Task: estimate the r2SCAN+rVV10 result for a neutral Ni antisite on the S site in orthorhombic nickelous sulfate [Cmcm] (36-atom simulation cell, with respect to the elemental phases) (remark: not the ground state; doubtful: it includes the strain energy of another functional's geometry).
Answer: formation energy 6.28 eV

Task: estimate the DFT (r2SCAN) result for Co7Al11Ge [P1] (middle pair).
Answer: electronic density of states near the Fermi level (within about 0.4 eV) 0.466 states/eV per atom and pair association energy (negative favors association) 0.250 eV

Q: What does hybrid DFT (HSE06) give for monoclinic LaZnF₅ [C2/c]?
A: The lattice parameter a is 9.339 angstrom, the b-axis lattice constant is 6.806 angstrom and the c-axis lattice parameter is 7.986 angstrom.

Task: estimate the DFT (r2SCAN) result for B substituting for Si in orthorhombic Cs₂CoSiO₄ [Cmc2₁] (substituted fraction x = 1/4).
Answer: total spin magnetic moment of the cell 13 μB and maximum site-projected spin moment 2.726 μB

Task: estimate the TASK result for neutral Cu at an interstitial site in trigonal GaAl₃PAs₃ [P3m1] (supercell size: 32 atoms).
Answer: computed max. energy gap near EF 1.222 eV and computed energy gap between occupied and unoccupied states 0.000 eV

Task: estimate the DFT-PBEsol result for the (100) face of tetragonal CrCoPt₂ [I4/mmm] (5.6 Å thick) (remark: not the ground state).
Answer: net spin moment 1.08 μB per atom

Q: What does DFT (r2SCAN) give for rhombohedral Sc₂Ir₃Sn₂ [R3m]?
A: The lattice parameter a is 4.515 angstrom and the c-axis lattice parameter is 21.92 angstrom.

Q: What does DFT-PBEsol give for tetragonal Hf₄NbN₅ [I4/m]?
A: The softest optical mode frequency at q = 0 (negative if unstable) is 112.3 cm-1.

Task: estimate the DFT-PBEsol result for S substituting for F in monoclinic Rb₂OsF₂Br₄ [C2/m] (substituted fraction x = 1/8).
Answer: substitution energy E_sub 2.80 eV

Q: What does LAK give for trigonal La₂SnI₂ [P3̄m1]?
A: The electron effective mass m* is 0.31 m0.

Q: What does DFT (r2SCAN) give for Pb substituting for In (site 2 of 3) in monoclinic ordered In₀.₅Ga₀.₅N [Pm] (substituted fraction x = 1/6)?
A: The lattice parameter a is 5.874 angstrom, the b-axis lattice constant is 3.370 angstrom, the c-axis lattice parameter is 8.303 angstrom, the ⟨d⟩ from the doped site to its 4 NNs is 2.232 angstrom and the ΔV_atom/V_atom is 2.016 %.

Task: estimate the hybrid DFT (HSE06) result for Sc substituting for Ti in monoclinic TiAg₄ [C2/m] (substituted fraction x = 1/6).
Answer: electronic density of states near the Fermi level (within about 0.4 eV) 0.382 states/eV per atom

Q: What does DFT (r2SCAN) give for the (110) face of monoclinic Rb₂TaF₂Br₄ [C2/m] (5.9 Å thick)?
A: The electronic density of states near the Fermi level (within about 0.2 eV) is 0.568 states/eV per atom.

Task: estimate the DFT (r2SCAN) result for I substituting for S (4-fold site) in orthorhombic BaCo₂S₃ [Cmcm] (substituted fraction x = 1/12).
Answer: lattice parameter a 8.524 angstrom, b-axis lattice constant 11.10 angstrom, c-axis lattice parameter 5.500 angstrom, ⟨d⟩ from the doped site to its 4 NNs 2.694 angstrom and ΔV_atom/V_atom 3.003 %

Q: What does HSE12s give for the (110) surface of ZrPd4Zn5 [P4/mmm] (4.3 Å film)?
A: The computed energy band gap is 0.00 eV.

Task: estimate the DFT-PBEsol result for LaY3Ru4Pb4Si4 [Cm].
Answer: volume 20.8 Å³ per atom

Task: estimate the DFT (r2SCAN) result for cubic LaYNiCu [F4̄3m].
Answer: computed energy band gap 0.00 eV

Task: estimate the MACE-MPA-0 (machine-learned potential) result for a neutral C interstitial in Mo2N3 [Cm] (30-atom cell, N-rich).
Answer: formation energy 1.29 eV

Q: What does hybrid DFT (HSE06) give for a sheet of WO2Cl2 [Cc] (1 layer)?
A: The ionization potential is 8.99 eV.

Task: estimate the hybrid DFT (HSE06) result for the (010) surface of Ge2Sb2SeTe4 [Cm] (5.9 Å film).
Answer: ionization potential 4.91 eV

Q: What does optB88-vdW give for Ti4AuAsN2 [P-6m2]?
A: The electronic density of states near the Fermi level (within about 0.4 eV) is 0.539 states/eV per atom.

Task: estimate the optPBE-vdW result for cubic ZnAg [Fd3̄m].
Answer: computed energy band gap 0.00 eV
Experimentally, ZnAg (phase not stated) has a band gap of 0 eV (metallic, no gap).

Task: estimate the DFT (r2SCAN) result for the (010) surface of Li2TaO3 [C2/m] (13.2 Å film).
Answer: ionization potential 3.60 eV

Q: What does hybrid DFT (HSE06) give for Ga substituting for Nb in rhombohedral potassium metaniobate (substituted fraction x = 1/9) (remark: doubtful: it includes the strain energy of another functional's geometry)?
A: The substitution energy E_sub is 9.22 eV.